## MgHfIrTl [#216]
PET-OMAD-S (machine-learned potential) results
formation energy: -0.18 eV per atom